First-principles data

Calculations on N on O's site next to a vacancy of Ga in beta-Ga2O3 [C2/m] (charge +4, at a 4-fold site of Ga and a 4-fold site of O, C1 but nearly Cs symmetry) with PBEsol at r2SCAN's lattice yield a mean distance from N to 3 O neighbours (for the defect's N) of 1.260 Å.

Calculations on an Al vacancy adjacent to a N atom occupying an O lattice site (V_Al–N_O) in theta-aluminum oxide (charge +3, at a 3-fold site of O, Cs symmetry) with RPBE at r2SCAN's lattice yield a mean distance from N to 3 O neighbours (for the defect's N) of 1.350 Å.